DFT results

DFT (r2SCAN) gives Mn3CrTe4 [P-3m1] a log moment slope with log volume of 0.31 and a hydrostatic bulk modulus of 54.5 GPa.

DFT (r2SCAN) gives Ge2NiTm [Cmcm] a resistivity times mean free path along worst axis of 24.0 ×10⁻¹⁶ Ω m².